Calculated properties

Calculations on PtNiLa2O6 in C2/m (spins up-up-down) with DFT-r2SCAN yield a magnetization M of 0.07 μB per atom. With DFT-r2SCAN, we obtain for GaRuCl6 in R-3 (-3% biaxial strain in the (0001) plane) a magnetization M of 0.12 μB per atom. With DFT-PBEsol, we obtain for Al2Fe3 in Fdd2 (-2.4% biaxial strain in the (010) plane, other dimensions held) a magnetization M of 1.12 μB per atom. With DFT-HSE06, we obtain for MgCu2Cl6 in C2/m a magnetization M of 0.22 μB per atom. Calculations on PrRuSi in P4/nmm with DFT-HSE06 yield a magnetization M of 0.81 μB per atom. Calculations on MgHgMn2Te4 in R3m with HSE12s (remark: not the ground state) yield a magnetization M of 1.25 μB per atom. With HSE12, we obtain for MgMnRh2 in Fm-3m (remark: not the ground state) a magnetization M of 1.18 μB per atom. Calculations on VSe2 in P63mc (on the lattice of TaSe2) with rev-vdW-DF2 yield a magnetization M of 0.30 μB per atom. Calculations on Al2TiLaO6 in P4/mmm with DFT-PBEsol yield a magnetization M of 0.10 μB per atom. With DFT-PBEsol, we obtain for GdNiPd3In in R3m a magnetization M of 1.16 μB per atom. With SOGGA11, we obtain for Pd12Pt3Fe in P4/mmm a magnetization M of 0.33 μB per atom. Calculations on ZnMnSr2O2SeS in P3m1 with SOGGA yield a magnetization M of 0.62 μB per atom. Calculations on Gd2CN2O2 in P-3m1 (+1.5% biaxial strain in the (0001) plane) with DD-RSH-CAM yield a magnetization M of 2.00 μB per atom. Experimentally, Co7Hf (hexagonal) has a saturation moment per atom of 0.997 μB. With BLYP, we obtain for Co7Hf in P-6m2 a magnetization M of 1.03 μB per atom. Calculations on AlTi2BaO6 in Cm (+2% uniaxial strain along [001]) with DFT-HSE06 yield a magnetization M of 0.10 μB per atom. With HSE03, we obtain for Cu3Fe4YO12 in Im-3 (spins up-up-down-down) a magnetization M of 0.00 μB per atom. With PBEsol+U, we obtain for MnLaSbO6 in P312 (+2% biaxial strain in the (0001) plane, other dimensions held) a magnetization M of 0.33 μB per atom. With DFT-PBEsol, we obtain for ZnNiPt3 in Cmcm (spins ferromagnetic) a magnetization M of 0.18 μB per atom. With DFT-r2SCAN, we obtain for AgPt6Fe in I4/mmm a magnetization M of 0.00 μB per atom. Calculations on Ni2Fe5Mn in P42/mmc with SOGGA yield a magnetization M of 2.17 μB per atom. With DFT-r2SCAN, we obtain for NbNdO4 in I41/a a magnetization M of 0.50 μB per atom. As measured, unstrained U3Sb4 (Th3P4 type, I-43d) has a saturation moment per atom of 0.686 μB. Calculations on Th3P4-type U3Sb4 (+0.8% biaxial strain in the (111) plane) with DFT-r2SCAN yield a magnetization M of 0.92 μB per atom. Calculations on Ir2MnSi in Fm-3m with DFT-HSE06 yield a magnetization M of 1.25 μB per atom. Calculations on IrCr7 in P4/mmm with DFT-r2SCAN (remark: doubtful) yield a magnetization M of 0.38 μB per atom.